Simulation summary

* Nb3Ag2 (I4/mmm, No. 139): HSE bulk modulus B 149 GPa